Simulation summary

Task: estimate the DFT (r2SCAN) result for Zr2CoH5 [P4/ncc].
Answer: interband contribution to ε2 at 3 eV 11 and interband contribution to ε2 at 5 eV 5.9

Task: estimate the r2SCAN+U+rVV10 result for Na4MnCl6F [I-4m2].
Answer: magnitude of CQ(Mn) 48.5 MHz, maximum manganese nuclear quadrupole resonance (NQR) frequency 14.5 MHz, EFG tensor eigenvalue Vzz for F 0.38 ×10²¹ V/m² and asymmetry parameter of the electric field gradient at F 0.00

Q: What does DFT (r2SCAN) give for Y6In2C [Fm-3m]?
A: The interband contribution to ε2 at 0.5 eV is 31, the interband contribution to ε2 at 0.75 eV is 44, the interband contribution to ε2 at 1 eV is 17, the interband contribution to ε2 at 1.25 eV is 24, the interband contribution to ε2 at 1.5 eV is 22 and the interband contribution to ε2 at 2 eV is 16.

Task: estimate the hybrid DFT (HSE06) result for NaBeH3 [P21/c].
Answer: calculated minimum vertical gap between the valence and conduction bands 5.95 eV and calculated band gap in the presence of spin-orbit coupling 5.89 eV

Q: What does DFT (r2SCAN) give for Ti2Co3Ni3 [Pmmm]?
A: The average volume per atom is 11 A^3/atom.

Q: What does DFT (r2SCAN) give for Sc2CrZrS6 [R3]?
A: The ⟨V_Bader⟩(Sc) is 10.2 Å³, the ⟨V_Bader⟩(Cr) is 10.9 Å³, the ⟨V_Bader⟩(Zr) is 12.8 Å³ and the ⟨V_Bader⟩(S) is 26.9 Å³.

Q: What does r2SCAN+rVV10 give for La8GeAs3Te4 [R-3m]?
A: The ρλ figure of merit along the worst transport axis is 29.6 ×10⁻¹⁶ Ω m².

Q: What does DFT (r2SCAN) give for Mn3Au4 [I4/mmm]?
A: The volume dependence of the magnetic moment, ∂ln m/∂ln V is 0.41 and the bulk modulus B is 116 GPa.